Simulation summary

Q: What does r²SCAN+rVV10 give for the (010) surface plane of KSbS₂ in C2/c, no. 15 (outermost layer K, subsurface Sb, from the bulk band edges)?
A: The electron affinity is 2.5 eV.

Task: estimate the DFT (r2SCAN) result for the (111) surface of beta′-AgZn in Pm-3m (ending in Zn over Ag and, on the other side, ending in Ag over Zn).
Answer: γ_avg 1.18 J m-2 and mean surface stress (fxx + fyy)/2 (tension positive) 0.7 N/m